{"formula": "MoW2N3", "sg": "R32", "case": "neutral W vacancy, 24-atom cell", "xc": "PBEsol", "density of states within about 0.4 eV of the Fermi energy [states/eV per atom]": 0.433}